{"compound": "Sc3Pt2Al", "space_group": "Immm", "system": "-2% biaxial strain in the (001) plane", "method": "hybrid DFT (HSE06)", "remark": "without LO-TO splitting", "top optical phonon [cm-1]": 386}
{"compound": "FrAlO₂", "space_group": "Fd-3m, cubic", "method": "hybrid DFT (HSE06)", "elastic Debye temperature [K]": 357.4}